When the reaction N2H4(g) + H* → N2H3* + H2(g) (exchange with a surface group; the molecule's H atom bonds to the surface group's H atom, and the rest of the molecule stays on the surface) at a surface Ga atom on otherwise clean GaN(10-10) (1.32 nm² cell) is calculated with r2SCAN+rVV10, the d(H–H) at the TS (bond formed) is 0.89 Å, the TS bond length of the N–H bond that is cleaved is 1.61 Å and the lower bound on the imaginary mode frequency at the first-order saddle point is 353 cm-1.